Simulation summary

ordered TiIn0.5Al1.5 (space group Cmmm)
functional: HSE06
calculated band gap: 0.0 eV

CaLu2SnO6 (space group R3)
functional: DD-r2SCANH
calculated band gap: 6.3 eV

Pb2AlNbO6 (space group P4/mmm)
functional: BEEF-vdW
calculated band gap: 1.0 eV

Li2RaPbSe4 (space group I-42m), cell parameters taken from Li2RaGeSe4
functional: HSE06
calculated band gap: 1.6 eV

Fe2AlSi (space group Fm-3m)
functional: r2SCAN
calculated band gap: 0.0 eV

GeSiN2O (space group Cm), +1.5% equibiaxial strain in (001), other strain components zero
functional: HSE06
calculated band gap: 5.2 eV

HfZr2Al (space group P4/mmm)
functional: r2SCAN
calculated band gap: 0.0 eV

PdSe2F (space group C2221), uniaxial strain ε = +3% along [100]
functional: LDA
calculated band gap: 0.0 eV